Crystal  Space group  Functional  Remark  Energy of mixing from BaWO3 and PbWO3 in the Pm-3m structure [meV/atom]
W2PbBaO6  Fm-3m  HSE06  doubtful: the cell and its end members may not have kept one structure  0.814